Computed values

[HSE06+BSE] hafnon (HfSiO4), +1% biaxial strain in (001), no Poisson relaxation: energy of the lowest bright exciton = 6.449 eV, refractive index at 589 nm with excitons = 2.019